DFT results

[RPBE] silicon dangling bond backed by two Si and one Ge near the interface of SiO2 on Si0.75Ge0.25(110) biaxially strained to Si, 0.8 Å into the Si0.75Ge0.25 from interface 2, total charge 0, reaction: Si-H → bare Si + H in a nearby bond (remark: one path at one site in one model; the products have a lower arrangement; the same calculation in HSE06 missed its lab check): reaction energy (final less initial state) = 1.90 eV